Relaxed structures from a DFT study of Sr on La's site next to interstitial H in LaAlO3 (R-3c)

They can include metastable forms and reference structures, such as a clean host or a free molecule. Learned potentials proposed many of the starting structures, and made any amorphous part.

A periodic cell (Al32HLa31O96Sr, charge +1, net moment 1 μB), relaxed in HSE06:
161
Lattice="0 0 -13.0697 0 -12.3752 4.3566 -10.7172 6.1876 4.3566" pbc="T T T"
La -0.038 -3.134 -11.931
O -1.381 -0.587 -11.899
O -1.279 -2.361 -9.9
O -3.955 2.28 -9.917
La -5.356 0.009 -9.796
La -0.004 -0.004 -9.801
O -0.034 -4.73 -9.673
O -2.733 -0.099 -9.656
Al -0.026 -12.313 -8.668
Al -2.677 -7.729 -8.711
Al -5.36 -3.082 -8.714
Al -0.002 -3.091 -8.71
O -2.673 -6.069 -7.78
O -5.349 -1.428 -7.786
O -8.023 3.204 -7.789
La -2.673 -10.804 -7.592
O -4.086 -8.348 -7.597
La -5.351 -6.175 -7.618
La -0.003 -6.183 -7.632
O -6.76 -3.708 -7.594
O -1.401 -3.701 -7.588
La -8.03 -1.546 -7.626
La -2.685 -1.544 -7.627
O -9.453 0.94 -7.598
O -4.09 0.941 -7.591
La -5.366 3.097 -7.624
O -1.412 -8.434 -7.49
O -4.074 -3.782 -7.49
O -6.769 0.837 -7.499
Al -5.356 -9.276 -6.534
Al -0.002 -9.269 -6.535
Al -2.666 -4.636 -6.53
Al -5.36 -0.001 -6.544
Al -8.048 4.638 -6.549
O -6.654 -5.476 -5.563
O -1.251 -5.491 -5.595
O -9.307 -0.817 -5.567
O -3.952 -0.849 -5.58
O -6.636 3.806 -5.574
O -1.279 -10.216 -5.487
La -8.01 -7.72 -5.457
O -3.953 -5.559 -5.472
La -10.71 -3.065 -5.457
La -0.002 -3.079 -5.477
O -6.627 -0.939 -5.478
O -1.266 -0.921 -5.469
La -2.69 1.546 -5.474
La -8.037 1.554 -5.455
O -9.322 3.707 -5.489
La -2.676 -7.721 -5.441
La -5.347 -3.094 -5.444
O -5.391 -7.83 -5.301
O -0.016 -7.847 -5.289
O -8.08 -3.2 -5.304
O -2.645 -3.206 -5.255
O -5.379 1.433 -5.291
Al -2.683 -10.824 -4.359
Al -5.363 -6.187 -4.354
Al -8.042 -1.548 -4.362
Al -5.369 3.091 -4.353
Al -2.666 -1.536 -4.322
O -2.69 0.141 -3.455
O -2.65 -9.176 -3.412
O -10.702 -4.5 -3.429
O -5.346 -4.545 -3.419
O -7.987 0.109 -3.421
O -10.679 4.743 -3.409
La 0 -9.283 -3.266
La -8.032 -4.642 -3.269
O -4.107 -2.184 -3.267
La -5.368 -0.043 -3.326
O -1.407 -11.556 -3.162
O -9.453 -6.91 -3.185
O -6.771 -6.804 -3.239
O -1.415 -6.793 -3.244
La -2.703 -4.646 -3.246
O -6.777 -2.282 -3.16
O -9.45 -2.144 -3.24
O -9.447 2.367 -3.153
O -6.776 2.493 -3.246
O -4.092 -6.911 -3.144
O -1.347 -2.184 -3.065
O -4.102 2.369 -3.11
Al -2.68 -7.735 -2.177
Al -5.372 -3.104 -2.182
Al -8.028 1.557 -2.196
H -0.694 -1.49 -1.637
O -1.269 -8.552 -1.209
O -3.981 -3.956 -1.2
O -9.315 -3.922 -1.22
O -6.555 0.747 -1.228
O -1.339 0.68 -1.198
O -9.319 5.368 -1.197
O -3.95 -8.678 -1.103
La -5.363 -6.189 -1.091
La -0.002 -6.215 -1.083
O -1.247 -4.057 -1.134
O -6.648 -4.038 -1.134
La -8.043 -1.573 -1.104
O -9.257 0.597 -1.119
O -4.001 0.67 -1.133
O -0.024 -10.916 -0.968
Sr -2.867 -1.62 -1.046
O -8.079 -6.3 -0.948
O -2.71 -6.299 -0.939
O -5.435 -1.656 -0.938
O -0.036 -1.635 -0.931
O -8.055 2.99 -0.943
Al -8.045 -4.643 -0.009
Al -2.678 -4.642 -0.001
Al -10.71 -0.012 -0.011
Al -5.397 -0.02 0.035
O -5.341 -7.633 0.943
O -8.015 -2.987 0.933
O -10.695 1.644 0.885
O -5.34 1.653 0.944
O -2.638 -3.031 0.994
O -1.391 -9.902 1.113
La -8.038 -7.727 1.084
La -2.685 -7.718 1.092
O -9.44 -5.254 1.117
O -4.085 -5.27 1.124
La -5.362 -3.117 1.092
O -6.78 -0.603 1.122
La -8.024 1.55 1.088
O -9.436 4.022 1.14
O -6.762 -5.354 1.202
O -1.408 -5.38 1.205
O -9.451 -0.713 1.217
O -4.078 -0.7 1.172
Al -2.652 -10.813 2.142
Al -10.686 2.972 2.113
Al -10.716 -6.184 2.161
Al -5.358 -6.186 2.176
Al -0.001 -6.189 2.177
Al -8.044 -1.543 2.176
Al -2.676 -1.54 2.167
O -3.955 -7.023 3.145
O -6.637 -2.381 3.137
O -9.309 2.26 3.127
O -6.64 -7.103 3.234
O -1.268 -7.113 3.244
O -9.312 -2.472 3.231
O -3.969 -2.459 3.226
O -6.634 2.169 3.235
La -5.368 -9.23 3.279
La -8.021 -4.626 3.254
La -2.691 -4.626 3.257
O -2.683 -9.39 3.418
O -5.372 -4.741 3.419
O -8.058 -0.105 3.422
Al -10.714 -3.078 4.345
Al -8.041 -7.73 4.36
Al -8.042 1.551 4.353
O -8.024 -6.076 5.294
O -10.689 -1.446 5.305
La -10.688 -6.126 5.352
O -9.442 -3.809 5.544
O -6.757 -8.441 5.559
Al -8.047 -4.634 6.529
O -9.367 -5.567 7.567

A periodic cell (Al32HLa31O96Sr, charge +1, net moment 1 μB), relaxed in HSE06:
161
Lattice="0 0 -13.0697 0 -12.3752 4.3566 -10.7172 6.1876 4.3566" pbc="T T T"
La -2.715 1.559 -11.946
Al -0.003 -6.189 -10.887
O -1.372 -2.453 -9.888
O -1.398 -6.854 -9.793
O -4.068 -2.208 -9.773
O -2.492 -0.021 -9.772
O -4.081 2.155 -9.844
Al -2.678 -7.735 -8.708
Al -5.354 -3.091 -8.705
O -0.194 -10.768 -7.659
O -2.877 -6.145 -7.676
O -5.558 -1.511 -7.67
O -0.179 -1.518 -7.668
O -8.25 3.129 -7.689
O -3.951 -8.616 -7.617
O -1.276 -8.316 -7.568
La -5.351 -6.177 -7.631
La 0 -6.178 -7.617
O -1.285 -3.964 -7.639
O -3.957 -3.678 -7.55
La -8.035 -1.54 -7.626
La -2.686 -1.544 -7.618
O -3.956 0.655 -7.63
O -6.645 0.956 -7.565
La -5.358 3.093 -7.615
Al -5.352 -9.282 -6.537
Al -0.001 -9.269 -6.525
Al -2.678 -4.639 -6.528
Al -5.36 -0.004 -6.534
Al -8.044 4.634 -6.542
La -7.96 -7.752 -5.464
O -6.787 -5.584 -5.477
O -1.402 -5.611 -5.513
O -4.067 -0.962 -5.511
O -9.434 -0.924 -5.486
La -2.698 1.529 -5.459
O -6.767 3.68 -5.502
O -1.41 -9.927 -5.435
O -5.202 -7.758 -5.41
La -2.682 -7.734 -5.441
O -4.09 -5.295 -5.438
O -7.876 -3.122 -5.414
La -5.357 -3.088 -5.44
O -2.451 -3.133 -5.358
La -10.707 -3.04 -5.432
O -6.756 -0.663 -5.437
O -1.388 -0.662 -5.437
O -10.545 1.531 -5.418
La -8.035 1.539 -5.445
O -5.166 1.507 -5.397
O -9.438 3.985 -5.445
Al -2.68 -10.826 -4.355
Al -5.362 -6.188 -4.352
Al 0 -6.203 -4.366
Al -8.037 -1.545 -4.355
Al -10.712 3.101 -4.366
Al -5.362 3.092 -4.358
Al -10.675 -6.117 -4.279
Al -2.67 -1.538 -4.32
O -0.213 -4.631 -3.361
O -2.89 0.066 -3.35
O -2.865 -9.262 -3.294
La 0 -9.275 -3.272
O -6.64 -7.087 -3.277
O -1.273 -7.097 -3.259
O -5.541 -4.624 -3.301
La -2.714 -4.641 -3.257
O -9.316 -2.428 -3.269
O -3.977 -2.442 -3.292
O -8.209 0.027 -3.303
La -5.366 -0.017 -3.268
O -6.632 2.203 -3.276
O -1.274 -11.437 -3.23
O -9.322 -6.786 -3.234
O -3.957 -6.797 -3.23
La -8.017 -4.614 -3.249
O -6.649 -2.176 -3.241
O -9.318 2.488 -3.229
O -1.222 -2.081 -3.134
Al -2.687 -7.744 -2.171
Al -5.371 -3.096 -2.178
Al -8.031 1.548 -2.183
Al -2.723 1.546 -2.198
Al -10.716 6.185 -2.201
H -0.573 -1.436 -1.619
O -1.418 -8.7 -1.09
O -4.096 -8.395 -1.089
La -10.716 -6.187 -1.062
O -7.857 -6.225 -1.05
La -5.36 -6.193 -1.085
La -0.011 -6.209 -1.082
O -9.448 -4.045 -1.13
O -4.088 -4.037 -1.127
O -6.777 -3.775 -1.101
O -1.352 -3.809 -1.082
Sr -2.848 -1.625 -1.069
La -8.016 -1.545 -1.087
O -6.747 0.633 -1.128
O -1.357 0.584 -1.138
O -9.434 0.886 -1.091
O -4.052 0.872 -1.07
La -10.704 3.082 -1.114
O -7.856 3.074 -1.059
La -5.36 3.092 -1.09
O -9.441 5.251 -1.125
O -2.508 -6.228 -1.046
O -10.523 -1.582 -1.038
O -5.289 -1.582 -1.046
Al -8.04 -4.643 -0.004
Al -2.678 -4.638 -0.003
Al -5.36 -0.008 0.004
Al -8.026 4.631 -0.004
O -5.556 -7.704 1.042
O -8.221 -3.062 1.045
O -1.307 -0.819 1.023
O -5.524 1.583 1.044
O -3.954 -9.86 1.141
La -8.032 -7.736 1.079
La -2.691 -7.711 1.091
O -0.179 -7.72 1.063
O -9.312 -5.534 1.083
O -3.96 -5.541 1.082
O -1.289 -5.269 1.143
O -6.635 -5.235 1.136
La -5.36 -3.085 1.087
O -2.856 -3.096 1.088
La -0.031 -3.14 1.107
O -6.657 -0.862 1.097
O -9.322 -0.591 1.144
La -8.009 1.526 1.075
O -9.304 3.732 1.097
O -1.241 -10.219 1.153
O -4.001 -0.618 1.167
Al -10.696 2.954 2.118
Al -5.357 -6.19 2.176
Al -8.043 -1.541 2.18
Al -2.698 -1.543 2.164
O -4.08 -7.146 3.218
La -8.003 -4.632 3.248
O -6.754 -2.496 3.215
O -9.431 2.127 3.194
O -2.484 -9.335 3.326
O -6.759 -6.842 3.271
O -10.535 -4.668 3.302
O -5.166 -4.672 3.316
La -2.68 -4.635 3.264
O -9.446 -2.205 3.267
O -7.85 -0.039 3.329
La -5.361 -0.011 3.273
O -6.76 2.433 3.266
O -10.535 4.619 3.335
Al -10.703 -3.085 4.36
Al -8.043 1.543 4.354
La -10.653 -6.139 5.29
O -8.211 -6.168 5.408
O -6.631 -3.988 5.441
O -9.331 0.665 5.437
O -6.628 -8.339 5.485
O -9.306 -3.708 5.468
Al -8.041 -4.634 6.529
O -9.495 -5.291 7.608

A periodic cell (Al32HLa31O96Sr), relaxed in HSE06:
161
Lattice="0 0 -13.0697 0 -12.3752 4.3566 -10.7172 6.1876 4.3566" pbc="T T T"
La -0.04 -3.136 -11.935
O -1.376 -0.598 -11.908
O -1.291 -2.397 -9.912
O -3.972 2.235 -9.933
La -0.009 0 -9.809
O -0.008 -4.741 -9.663
O -2.699 -0.116 -9.639
Al -0.014 -12.304 -8.682
Al -5.358 -3.087 -8.711
Al -0.003 -3.09 -8.714
Al -2.684 1.548 -8.722
O -2.707 -6.064 -7.8
O -5.373 -1.421 -7.796
O -8.055 3.213 -7.806
O -4.071 -8.368 -7.594
La -0.006 -6.19 -7.632
O -6.749 -3.718 -7.589
O -1.387 -3.721 -7.582
La -8.028 -1.549 -7.622
La -2.685 -1.545 -7.623
O -9.441 0.926 -7.594
O -4.078 0.931 -7.584
La -5.365 3.091 -7.627
O -1.395 -8.401 -7.494
O -4.063 -3.753 -7.481
O -6.757 0.872 -7.494
Al -8.051 4.638 -6.552
Al -0.006 -9.273 -6.538
Al -2.674 -4.639 -6.532
Al -5.36 0.001 -6.537
O -6.647 -5.504 -5.579
O -1.295 -5.532 -5.598
O -9.324 -0.851 -5.578
O -3.96 -0.875 -5.589
O -6.66 3.765 -5.582
O -1.292 -10.21 -5.498
La -8.004 -7.721 -5.465
La -2.681 -7.727 -5.455
O -3.968 -5.547 -5.484
La 0.001 -3.075 -5.48
O -6.646 -0.924 -5.492
O -1.277 -0.904 -5.469
La -8.037 1.552 -5.452
La -2.697 1.554 -5.457
O -9.339 3.722 -5.501
La -5.35 -3.078 -5.438
O -0.004 -7.862 -5.277
O -5.362 -7.843 -5.295
O -8.047 -3.207 -5.294
O -5.354 1.425 -5.277
O -2.621 -3.209 -5.248
Al -5.359 -6.183 -4.361
Al -0.007 -6.198 -4.376
Al -8.041 -1.544 -4.363
Al -5.362 3.095 -4.363
Al -2.669 -1.534 -4.32
O -0.014 -4.535 -3.488
O -2.718 0.139 -3.456
O -2.676 -9.163 -3.439
O -10.716 -4.494 -3.439
O -5.373 -4.533 -3.429
O -8.03 0.12 -3.441
O -10.716 4.752 -3.422
La -0.003 -9.29 -3.271
La -8.032 -4.638 -3.27
O -4.097 -2.193 -3.265
La -5.354 -0.006 -3.257
O -1.395 -11.519 -3.153
O -9.443 -6.879 -3.174
O -4.073 -6.868 -3.152
O -6.756 -6.819 -3.239
O -1.397 -6.805 -3.231
La -2.702 -4.639 -3.245
O -9.436 -2.157 -3.23
O -6.765 -2.245 -3.155
O -9.426 2.411 -3.159
O -6.747 2.469 -3.226
O -1.336 -2.159 -3.058
Al 0 -12.371 -2.195
Al -2.684 -7.73 -2.188
Al -5.37 -3.094 -2.184
Al -8.043 1.546 -2.186
Al -2.677 1.528 -2.179
H -0.677 -1.497 -1.617
O -1.291 -8.585 -1.218
O -9.331 -3.958 -1.225
O -3.991 -3.971 -1.206
O -9.337 0.617 -1.154
O -6.675 0.692 -1.203
O -1.265 0.681 -1.234
O -9.33 5.337 -1.211
O -3.978 -8.654 -1.148
La -5.362 -6.18 -1.098
La -0.004 -6.213 -1.089
O -1.253 -4.052 -1.142
O -6.658 -4.021 -1.139
La -8.041 -1.544 -1.102
O -4.021 0.697 -1.133
La -5.348 3.085 -1.103
Sr -2.87 -1.544 -1.043
O -8.046 -6.308 -0.939
O -2.691 -6.304 -0.932
O -5.42 -1.655 -0.939
O -0.006 -1.645 -0.923
O -8.05 2.983 -0.934
Al 0 -9.269 -0.013
Al -8.044 -4.64 -0.011
Al -2.68 -4.634 -0.005
Al -5.373 0.006 -0.005
Al -8.038 4.64 -0.005
O -5.375 -7.615 0.911
O -8.045 -2.977 0.921
O -5.38 1.661 0.937
O -2.663 -3.019 0.979
O -1.382 -9.92 1.111
La -8.031 -7.735 1.086
La -2.687 -7.742 1.085
O -9.429 -5.269 1.119
O -4.075 -5.277 1.128
La -5.356 -3.098 1.086
O -6.755 -0.623 1.135
La -8.012 1.532 1.071
La -2.695 1.533 1.079
O -9.424 4.011 1.145
O -4.058 -9.936 1.203
O -6.751 -5.32 1.209
O -1.392 -5.345 1.206
O -9.43 -0.674 1.208
O -4.085 -0.689 1.21
Al -10.685 2.97 2.107
Al -5.36 -6.193 2.171
Al -0.003 -6.192 2.174
Al -8.041 -1.544 2.172
Al -2.682 -1.545 2.167
Al -5.358 3.094 2.172
O -3.971 -7.065 3.129
O -6.651 -2.419 3.134
O -9.324 2.222 3.116
La -0.008 -9.269 3.247
O -6.652 -7.105 3.216
O -1.285 -7.103 3.228
La -8.022 -4.627 3.25
La -2.694 -4.63 3.248
O -9.329 -2.457 3.22
O -3.974 -2.462 3.231
O -6.65 2.182 3.226
La -5.359 0.005 3.258
O -2.651 -9.396 3.423
O -5.349 -4.758 3.433
O -10.709 -4.733 3.396
O -8.033 -0.117 3.433
Al -8.044 1.55 4.349
Al -2.68 -7.734 4.351
O -8.04 -6.069 5.275
O -10.716 -1.44 5.288
La -5.35 -6.19 5.442
La -10.692 -6.116 5.37
O -6.744 -8.412 5.562
O -9.428 -3.785 5.552
Al -8.035 -4.638 6.531
O -9.325 -5.568 7.578

A periodic cell (Al32HLa31O96Sr, charge -2), relaxed in HSE06:
161
Lattice="0 0 -13.0697 0 -12.3752 4.3566 -10.7172 6.1876 4.3566" pbc="T T T"
Al -2.675 -1.536 -10.895
Al -5.364 3.094 -10.886
O -0.078 -4.571 -9.893
O -2.759 0.104 -9.896
La -2.61 -4.627 -9.783
O -1.23 -2.137 -9.789
La -5.331 -0.021 -9.804
La -0.011 0.006 -9.813
O -1.229 -7.027 -9.721
O -6.584 2.24 -9.709
O -3.912 -2.217 -9.601
O -1.434 -3.78 -7.68
O -4.132 0.84 -7.713
O -1.457 -8.696 -7.628
La -0.004 -6.19 -7.617
O -4.134 -4.044 -7.621
La -8.035 -1.551 -7.617
La -2.697 -1.544 -7.616
O -6.815 0.593 -7.608
O -1.445 0.595 -7.621
La -5.366 3.087 -7.629
O -9.473 5.239 -7.616
O -2.556 -6.244 -7.537
O -5.28 -1.605 -7.5
O -7.916 3.039 -7.544
Al -0.004 -9.274 -6.534
Al -8.049 -4.634 -6.524
Al -2.687 -4.636 -6.529
Al -5.368 0.001 -6.525
Al -0.005 -0.002 -6.532
O -5.49 -7.683 -5.517
La -2.682 -7.724 -5.451
O -0.131 -7.67 -5.534
O -8.193 -3.038 -5.494
O -2.817 -3.035 -5.525
O -5.477 1.613 -5.535
O -1.22 -10.108 -5.353
O -3.91 -9.856 -5.441
O -9.268 -5.497 -5.367
O -3.914 -5.495 -5.371
O -6.604 -5.232 -5.441
O -1.238 -5.224 -5.442
La -5.366 -3.087 -5.446
La -0.009 -3.083 -5.44
O -1.235 -0.854 -5.373
O -9.271 -0.582 -5.443
O -3.918 -0.581 -5.443
La -8.043 1.558 -5.446
O -9.26 3.796 -5.357
O -6.597 -0.839 -5.342
Al -2.675 -10.82 -4.357
Al -5.364 -6.189 -4.363
Al -0.003 -6.19 -4.359
Al -10.706 3.104 -4.353
Al -5.366 3.09 -4.355
Al -8.044 -1.543 -4.344
Al -2.684 -1.545 -4.342
O -1.447 -6.9 -3.369
O -4.143 -2.251 -3.366
O -6.821 2.377 -3.351
La -0.003 -9.29 -3.262
O -4.128 -7.152 -3.274
O -6.812 -6.885 -3.347
La -8.04 -4.65 -3.26
O -6.813 -2.509 -3.263
O -1.422 -2.513 -3.304
O -9.5 -2.221 -3.335
O -9.486 2.127 -3.268
O -4.13 2.132 -3.281
La -8.029 4.633 -3.255
O -2.566 -9.342 -3.179
O -10.579 -4.677 -3.195
O -5.244 -4.699 -3.206
La -2.685 -4.627 -3.249
O -7.92 -0.064 -3.175
La -5.347 -0.019 -3.246
O -2.556 -0.026 -3.227
La -0.032 -0.02 -3.247
O -10.584 4.589 -3.187
Al -8.039 -7.732 -2.173
Al -2.673 -7.734 -2.185
Al -5.348 -3.097 -2.178
Al -0.006 -3.09 -2.178
Al -8.046 1.536 -2.174
Al -2.686 1.54 -2.177
O -0.139 -10.774 -1.162
O -8.168 -6.133 -1.16
O -2.747 -6.132 -1.213
O -5.499 -1.489 -1.172
O -0.071 -1.497 -1.157
O -8.193 3.123 -1.156
La -2.679 -10.825 -1.07
O -6.595 -8.328 -1.09
O -1.228 -8.328 -1.095
La -5.341 -6.174 -1.095
La -0.005 -6.179 -1.089
O -9.276 -3.678 -1.086
O -3.941 -3.749 -1.103
La -8.029 -1.547 -1.082
Sr -2.676 -1.549 -1.074
O -6.607 0.952 -1.078
La -5.352 3.084 -1.089
O -3.91 -8.568 -1.002
O -6.611 -3.958 -1.034
O -1.21 -3.979 -1.035
O -9.275 0.675 -1.015
O -3.942 0.75 -1.014
Al -0.01 -9.281 0.008
Al -8.042 -4.645 0.004
Al -2.681 -4.637 -0.012
Al -5.346 0 0.001
Al -0.007 -0.004 0.001
Al -8.047 4.627 -0.001
O -4.127 -5.52 0.895
O -1.457 -9.967 1.013
O -9.491 -5.332 1.019
La -5.356 -3.09 1.047
O -6.811 -0.695 1.017
O -9.486 3.951 1.016
La -2.712 -7.716 1.088
O -6.808 -5.606 1.09
O -1.433 -5.601 1.077
O -2.482 -3.121 1.131
La -0.025 -3.082 1.064
O -9.487 -0.965 1.092
O -4.127 -0.915 1.122
O -1.406 -0.658 1.066
La -8.04 1.532 1.093
La -2.689 1.514 1.075
O -6.821 3.674 1.104
O -5.274 -7.836 1.192
O -7.933 -3.151 1.167
O -10.581 1.486 1.158
O -5.249 1.496 1.178
Al -5.373 -6.198 2.187
Al -8.036 -1.555 2.184
H -4.14 -3.949 2.295
O -2.802 -9.21 3.178
O -8.154 0.048 3.192
O -1.229 -11.402 3.269
La -0.009 -9.271 3.27
O -6.613 -7.126 3.319
O -9.284 -6.786 3.273
O -3.93 -6.778 3.272
La -8.058 -4.637 3.283
O -6.598 -2.147 3.28
O -9.258 2.495 3.257
La -8.048 4.647 3.267
O -5.695 -4.713 3.364
O -9.272 -2.401 3.356
Al -2.69 -7.732 4.355
Al -5.372 -3.098 4.367
Al -8.036 1.543 4.357
O -4.139 -8.425 5.367
La -5.378 -6.185 5.419
O -6.835 -3.731 5.436
O -9.487 0.849 5.356
O -7.905 -6.233 5.51
O -9.504 -4.06 5.458
O -10.592 -1.603 5.531
Al -10.71 0.004 6.527

A periodic cell (Al32HLa31O96Sr, charge +1, net moment 1 μB), relaxed in DD-r2SCAN (22.6% exact exchange):
161
Lattice="0 0 -13.0462 0 -12.3347 4.3487 -10.6821 6.1673 4.3487" pbc="T T T"
O -1.301 -0.736 -11.948
La -2.708 1.561 -11.92
Al -0.003 -6.164 -10.868
O -1.372 -2.426 -9.839
La -0.008 0.004 -9.762
O -4.061 2.178 -9.82
O -2.581 -0.053 -9.704
Al -2.671 -7.706 -8.693
Al -5.338 -3.078 -8.688
O -0.1 -10.7 -7.699
O -2.781 -6.092 -7.703
O -5.448 -1.47 -7.704
O -0.087 -1.479 -7.698
O -8.124 3.152 -7.718
O -3.948 -8.497 -7.553
O -1.283 -8.314 -7.564
La -5.333 -6.155 -7.613
La 0 -6.155 -7.604
O -6.615 -3.879 -7.552
O -1.283 -3.866 -7.564
La -8.002 -1.534 -7.613
La -2.676 -1.535 -7.608
O -9.307 0.756 -7.564
O -3.955 0.754 -7.562
O -6.631 0.929 -7.56
O -3.949 -3.686 -7.549
Al -0.004 -9.237 -6.516
Al -2.671 -4.62 -6.516
Al -5.343 -0.001 -6.523
Al -8.016 4.622 -6.531
O -1.397 -9.992 -5.485
La -7.955 -7.729 -5.454
O -1.394 -5.563 -5.489
O -6.782 -5.545 -5.453
O -4.081 -5.36 -5.487
O -9.396 -0.892 -5.468
O -4.045 -0.929 -5.496
O -6.726 -0.757 -5.485
O -1.371 -0.747 -5.475
La -2.693 1.536 -5.455
O -6.74 3.696 -5.48
O -9.407 3.882 -5.499
O -5.273 -7.761 -5.356
La -2.674 -7.703 -5.43
O -7.953 -3.147 -5.353
La -5.338 -3.073 -5.428
La -10.67 -3.016 -5.425
O -10.603 1.497 -5.364
La -8.01 1.538 -5.436
O -2.53 -3.15 -5.307
O -5.243 1.47 -5.337
Al -0.002 -6.179 -4.357
Al -10.681 3.093 -4.355
Al -5.347 3.086 -4.352
Al -2.673 -10.788 -4.348
Al -5.35 -6.165 -4.344
Al -10.646 -6.113 -4.259
Al -8.012 -1.535 -4.346
Al -2.664 -1.529 -4.313
O -0.11 -4.573 -3.403
O -2.792 0.1 -3.386
La -5.342 -9.248 -3.256
O -2.759 -9.191 -3.341
La 0 -9.243 -3.263
O -5.442 -4.572 -3.343
La -5.34 -0.016 -3.261
O -8.087 0.067 -3.35
O -1.282 -11.425 -3.233
O -6.621 -6.97 -3.208
O -1.277 -6.969 -3.195
O -9.289 -6.789 -3.25
O -3.95 -6.792 -3.235
La -7.989 -4.598 -3.243
La -2.695 -4.623 -3.247
O -9.298 -2.317 -3.207
O -3.982 -2.344 -3.244
O -6.639 -2.187 -3.236
O -6.619 2.299 -3.211
O -9.295 2.459 -3.232
O -1.235 -2.097 -3.132
Al 0.001 -12.333 -2.2
Al -2.678 -7.711 -2.169
Al -5.353 -3.083 -2.176
Al -8.003 1.546 -2.181
Al -2.713 1.558 -2.211
H -0.613 -1.443 -1.624
O -1.407 -8.634 -1.084
O -4.076 -8.46 -1.148
La -5.346 -6.168 -1.087
La -0.01 -6.189 -1.078
O -9.408 -4.001 -1.125
O -4.069 -3.997 -1.118
O -1.349 -3.882 -1.141
O -6.743 -3.846 -1.149
Sr -2.85 -1.622 -1.055
La -8.003 -1.536 -1.086
O -1.351 0.607 -1.141
O -6.705 0.654 -1.126
O -9.393 0.786 -1.149
O -4.008 0.787 -1.114
La -10.676 3.078 -1.117
O -9.401 5.263 -1.119
O -7.927 -6.233 -1.005
O -2.597 -6.234 -0.997
O -10.591 -1.608 -0.988
O -5.334 -1.603 -1.001
O -7.926 3.027 -1.004
Al -8.015 -4.624 -0.005
Al -2.67 -4.621 -0.002
Al -5.337 -0.005 0.006
Al -8.003 4.619 -0.004
O -0.09 -7.661 1.019
O -5.444 -7.64 0.991
O -2.751 -3.055 1.046
O -8.105 -3.017 0.998
O -5.42 1.612 0.997
O -3.952 -9.847 1.128
La -8.002 -7.707 1.077
La -2.68 -7.68 1.09
O -9.292 -5.42 1.131
O -3.954 -5.427 1.14
O -1.289 -5.275 1.127
O -6.624 -5.242 1.126
La -5.337 -3.076 1.091
La -0.032 -3.13 1.122
O -6.641 -0.77 1.144
O -9.297 -0.612 1.129
La -7.984 1.525 1.073
O -1.242 -10.095 1.192
O -3.994 -0.638 1.158
O -9.286 3.823 1.154
Al -10.658 2.955 2.116
Al -5.341 -6.167 2.172
Al -8.017 -1.534 2.174
Al -2.682 -1.536 2.16
O -4.061 -7.094 3.221
O -6.732 -6.913 3.207
O -1.387 -6.914 3.219
La -7.984 -4.613 3.24
O -6.729 -2.46 3.221
O -9.412 -2.28 3.204
O -4.054 -2.291 3.23
O -9.396 2.154 3.202
O -6.733 2.339 3.204
La -5.348 -9.246 3.26
O -10.59 -4.673 3.325
La -2.68 -4.613 3.259
La -5.345 -0.007 3.264
O -2.559 -9.329 3.358
O -5.245 -4.687 3.357
O -7.917 -0.066 3.363
O -10.595 4.572 3.373
Al -8.017 1.542 4.347
Al -10.674 -3.074 4.35
La -10.622 -6.121 5.278
O -8.104 -6.107 5.348
O -9.279 -3.712 5.442
O -6.616 -8.332 5.466
Al -5.339 -9.247 6.521
Al -8.022 -4.615 6.513
O -9.507 -5.362 7.518
